Q: What does DFT-HSE06 give for a neutral Rh antisite on the Mo site (RhMo) in MoRh7 (Fm-3m) (32-atom cell, Mo-rich) (remark: doubtful: it includes the strain energy of another functional's geometry)?
A: The ΔEf is 1.02 eV.

Q: What does PET-OMat-S (machine-learned potential) give for a neutral Zn interstitial in Y6ZnSe5 (C2/m) (36-atom cell, from the pure elements)?
A: The ΔEf is 2.55 eV.

Task: estimate the PET-OMat-S (machine-learned potential) result for the neutral C vacancy (VC) in RbAg3CdC6N6 (P312) (34-atom cell, from the pure elements) (remark: doubtful: it relaxed to a cell whose proportions differ from the given one's by over 8%).
Answer: ΔEf 3.64 eV

Task: estimate the DFT-r2SCAN result for neutral B in an interstitial position (B_i) in CaPdGa2Ge (I4mm) (25-atom cell, from the pure elements).
Answer: ΔEf 2.24 eV

Task: estimate the MACE-MPA-0 (machine-learned potential) result for a neutral Cu antisite on the Al site (CuAl) in Pt3AgCu2Al2 (Pmmm) (32-atom cell, from the pure elements).
Answer: ΔEf 1.44 eV

Q: What does OFR2 give for the neutral Pt vacancy (VPt) (site 1 of 4) in Mg2Pt9Ga (P4/mmm) (24-atom cell, from the pure elements) (remark: doubtful: it includes the strain energy of another functional's geometry)?
A: The ΔEf is 1.33 eV.

Task: estimate the PET-OMat-S (machine-learned potential) result for a neutral Te vacancy (site 2 of 2) in Zn4SeTe3 (Pmm2) (32-atom cell, from the pure elements).
Answer: ΔEf 2.82 eV

Task: estimate the DFT-PBEsol result for a neutral P interstitial in In7N2PAs4 (Imm2) (28-atom cell, from the pure elements).
Answer: ΔEf 0.61 eV

Q: What does DFT (LDA) give for a neutral Ge vacancy in La8Ge3AsTe4 (R-3m) (32-atom cell, from the pure elements) (remark: doubtful: it includes the strain energy of another functional's geometry)?
A: The ΔEf is 2.68 eV.

Task: estimate the DFT-PBEsol result for a neutral Ru antisite on the Hf site (RuHf) in HfRuRhIn (F-43m) (32-atom cell, from the pure elements).
Answer: ΔEf 3.82 eV

Q: What does r2SCAN+D3(BJ) give for a neutral Ta vacancy (site 2 of 2) in Ta2W2SSe7 (P3m1) (48-atom cell, from the pure elements)?
A: The ΔEf is 4.10 eV.

Q: What does BLYP give for neutral O in an interstitial position (O_i) in SrCa2Pt (Pnma) (32-atom cell, from the pure elements) (remark: doubtful: it includes the strain energy of another functional's geometry)?
A: The ΔEf is -5.77 eV.

Task: estimate the DFT-PBEsol result for a neutral Cr antisite on the Ir site (CrIr) (site 2 of 2) in TiCrIr6 (P-6m2) (24-atom cell, from the pure elements).
Answer: ΔEf 0.54 eV

Task: estimate the DFT-HSE06 result for a neutral Ga vacancy (site 2 of 2) in Mg3Ga2SnO8 (Cm) (28-atom cell, from the pure elements).
Answer: ΔEf 9.75 eV

Task: estimate the mBEEF result for a neutral vanadium antisite on the Ta site in TaVSi (P-62m) (27-atom cell, from the pure elements) (remark: doubtful: it includes the strain energy of another functional's geometry).
Answer: ΔEf 0.37 eV

Q: What does SevenNet-l3i5 (machine-learned potential) give for neutral He in an interstitial position (He_i) in Ir2InO6 (P-31m) (27-atom cell, from the pure elements)?
A: The ΔEf is 0.95 eV.